Computed values

Formula	Space group	Functional	avg. distance from P to its 9 NNs [angstrom]
ordered Ba$_{2}$Sb$_{0.75}$P$_{0.25}$	No. 38	r²SCAN	3.591